Simulation summary

- AlAsO4 [P21]: r²SCAN CBM effective mass 0.56 m₀
- Ca<sub>4</sub>Pd<sub>2</sub>Ag<sub>5</sub> [P2/m, no. 10]: r²SCAN reflectance at 450 nm 50 %, reflectance at 550 nm 62 %, reflectance at 633 nm 63 %, reflectance at 650 nm 62 %
- TaGa<sub>2</sub> [Cmcm, no. 63]: r²SCAN resistivity–mean free path product along the worst axis 25.7 ×10⁻¹⁶ Ω m²
- TlV3O6(SeO3)2 [P63]: r²SCAN mean atoms-in-molecules (AIM) basin volume for Tl 31.6 Å³, mean atoms-in-molecules (AIM) basin volume for V 6.5 Å³, mean atoms-in-molecules (AIM) basin volume for Se 15.9 Å³, mean atoms-in-molecules (AIM) basin volume for O 14.2 Å³
- ScMn2B4 [Immm]: r²SCAN optical absorption per unit volume of a small spherical particle in water between 400 and 700 nm 14 μm²/μm³, optical absorption per unit volume of a small spherical particle in water between 700 and 1350 nm 4.7 μm²/μm³
- Mg8PtIn5 [I-4m2]: r²SCAN real part of the dielectric function at 633 nm -24, imaginary part of the dielectric function at 633 nm 25
- TlFeHfS<sub>3</sub> [Cmcm, no. 63]: r²SCAN mean Bader charge on thallium atoms 0.69 e, mean Bader charge on iron atoms 0.77 e, mean Bader charge on hafnium atoms 2.09 e, mean Bader charge on sulfur atoms -1.18 e
- CdSeO3 [P21/c]: r²SCAN convex hull distance ΔE<sub>hull</sub> 0.0 meV per atom, cohesive energy 3.54 eV per atom, mass density 5.03 g/cm³